SiMe3(OH) adsorbed on bare anatase TiO2(101), coverage 0.86 × 10¹⁴ cm⁻², molecular state by ωB97M-V//r2SCAN+rVV10 (remark: not checked against measurements) -> adsorption energy, negative when adsorption is favourable -1.37 eV
NH3/wz-ZnO(10-10) (clean), coverage 0.75 × 10¹⁴ cm⁻², molecular state by HSE06-D3//r2SCAN+rVV10 -> adsorption energy, negative when adsorption is favourable -1.40 eV